According to GFN1-xTB (tight binding), ordered Si0.125Ge0.875 [P-43m] (-1% biaxial strain in the (110) plane) has a lowest q = 0 optical phonon frequency ν_opt (minus sign if imaginary) of 56.25 cm^-1.
According to PBE, YCd4SbO4 [P4/mmm] has a lowest q = 0 optical phonon frequency ν_opt (minus sign if imaginary) of 39.18 cm^-1.
At the r2SCAN level, ordered Ge0.125Si0.875 [Pmm2] shows a lowest q = 0 optical phonon frequency ν_opt (minus sign if imaginary) of 116.6 cm^-1.
At the PET-OMat-S (machine-learned potential) level, magnesium zinc oxide (Mg2ZnO3) [P-3m1] shows a lowest q = 0 optical phonon frequency ν_opt (minus sign if imaginary) of 130.7 cm^-1.
At the MACE-MPA-0 (machine-learned potential) level, Cd2SnGeO6 [R3] shows a lowest q = 0 optical phonon frequency ν_opt (minus sign if imaginary) of 78.79 cm^-1.
At the MACE-MPA-0 (machine-learned potential) level, barium silver zirconium telluride (BaAg2ZrTe4) [Cmm2] (at 2 GPa) shows a lowest q = 0 optical phonon frequency ν_opt (minus sign if imaginary) of 16.96 cm^-1.
According to r2SCAN, zirconium nitride (ZrN) [P63/mmc] (-0.8% biaxial strain in the (0001) plane) has a lowest q = 0 optical phonon frequency ν_opt (minus sign if imaginary) of 178.6 cm^-1.
According to PBEsol, ordered Mg0.75Zn0.25O [Pmmm] (-3% uniaxial strain along [100], other dimensions held) has a lowest q = 0 optical phonon frequency ν_opt (minus sign if imaginary) of 162.9 cm^-1 and a mean clamped-ion dielectric constant of 3.574.
At the PET-MAD-S 1.6 (machine-learned potential) level, half-Heusler TiNiSi (-3.6% biaxial strain in the (110) plane) shows a lowest q = 0 optical phonon frequency ν_opt (minus sign if imaginary) of 324.1 cm^-1.
According to PBE, fluorite-type CoSi2 [Fm-3m] (+2.4% biaxial strain in the (001) plane) has a lowest q = 0 optical phonon frequency ν_opt (minus sign if imaginary) of 294.6 cm^-1.
According to PET-MAD-S 1.6 (machine-learned potential), TiMoN2 [Pmm2] has a lowest q = 0 optical phonon frequency ν_opt (minus sign if imaginary) of 245.0 cm^-1.
At the PET-OMat-S (machine-learned potential) level, FeCoPtNi [Pmmm] shows a lowest q = 0 optical phonon frequency ν_opt (minus sign if imaginary) of 129.6 cm^-1.